First-principles data

An O_i center in InGaZnO4 (P2/m, no. 10) (Ga and Zn ordered in rows, charge +1, spin 1/2, about Cs symmetry, nucleus: In with 6 O at 2.14 to 2.26 Å, 5.71 Å from the atom with the most spin, mean of 2 alike) was studied in DFT-HSE06 (remark: the state is in doubt), where its indium-115 quadrupole coupling constant eQV_zz/h equals 198 MHz, its quadrupole asymmetry parameter equals 0.56 and its spin-up minus spin-down electron count in the atom's Voronoi cell equals 0.000 electrons.